Simulation summary

Q: What does DFT (LDA) give for Ga2Al2N3P (R3m) (+1% biaxial strain in the (0001) plane)?
A: The calculated band gap is 0.00 eV.

Q: What does M06-2X give for HfSn3S7Se (R3m) (-2.4% biaxial strain in the (0001) plane, other dimensions held)?
A: The calculated band gap is 3.89 eV.